LAK on r2SCAN geometries gives an O atom (bonded to 4 In at 2.12 to 2.39 Å) in indium zinc oxide (amorphous, 5 In per 1 Zn) (quenched, defect-free, sample ID 3) (remark: such values missed their lab check; a learned potential made the glass; the sign means little, as η is near 1) a quadrupole coupling C_Q of ¹⁷O of -2.58 MHz.
r2SCAN+rVV10 predicts that an unsupported (101) slab of rutile TiO2 (space group P42/mnm) containing 6 cation layers (2×1 surface cell, 50 Å², top and bottom faces each with 1 substitutions of 2 Cl for one O) (remark: not checked against measurements) has a mean bond length in cation layer 1 (counted from the surface, mean of both faces) of 1.919 Å, a mean bond length in cation layer 2 (counted from the surface, mean of both faces) of 1.940 Å and a mean bond length in cation layer 3 (counted from the surface, mean of both faces) of 1.948 Å.